{"formula": "Hf6MnN2V", "sg": "Amm2, #38", "xc": "SevenNet-0 (machine-learned potential)", "remark": "doubtful: the cell and its end members may not have kept one structure", "alloy formation enthalpy from the Cmcm parent compounds Hf3MnN and Hf3VN [meV per atom]": -0.949}